Calculated properties

We ran r²SCAN on an In atom (bonded to 6 O; 3.10 Å from the defect) at interstitial H (charge +1; as a hydroxyl; nearest metals Zn at 2.5 Å, Zn at 2.5 Å, In at 2.6 Å, In at 2.8 Å and In at 3.1 Å) in amorphous InGaZnO4 (remark: such values missed their lab check, which had only other elements; a learned potential made the glass; includes a lasting rearrangement of the glass) and found that its ¹¹⁵In nuclear quadrupole coupling constant (C_Q) is -91 MHz and its electric field gradient asymmetry parameter is 0.46.
We ran r²SCAN on a Si dangling bond (backed by three Si) near the interface of Si2N2O on Si(001) (1.0 Å into the Si from interface 2, total charge -1, reaction: Si-H + H in a bond of the channel → bare Si + H2) (remark: one path at one site in one model; the bonds that change differ from those named; the products have a lower arrangement; the same calculation in HSE06 missed its lab check) and found that its energy of the final state relative to the neutral dangling bond alone, H2 in the gas and an electron at the conduction edge of Si is 0.77 eV.